Within r²SCAN molecular dynamics, one impact of a neutral 75 eV Ar atom on bromine-terminated silicon (100) in the 2×1 reconstruction (one Br at each end of every dimer) (along the surface normal, aimed 0.1 Å off the outermost atom (Br), line of flight 0.10 Å from Br located 2.1 Å above the top and 0.70 Å from Si at the top, substrate at 0 K) (remark: the slab is thin for this impact; one trajectory, not a mean) is found to have a kinetic energy of the retained atoms at the end of the 551 fs run of 12.29 eV, a final potential energy gain after 551 fs of 28.03 eV and an energy dissipated by the damping representing the surrounding solid by the end of the 551 fs run of 23.38 eV.

One impact of a neutral 25 eV Ar atom on α-quartz SiO2(0001) with 9.7 geminal silanol groups/nm², dosed with 5.6 HCl/nm² (incident along the normal, on a line that passes 1.41 Å from Cl 2.6 Å above the top and 1.92 Å from H 2.7 Å above the top, slab at 0 K) was studied in r²SCAN molecular dynamics (remark: the total energy wasn't well conserved; one trajectory, not a mean), where its kinetic energy of the retained atoms at the end of the 539 fs run equals 3.23 eV, its final potential energy gain after 539 fs equals 4.10 eV and its energy dissipated by the damping representing the surrounding solid by the end of the 539 fs run equals 16.61 eV.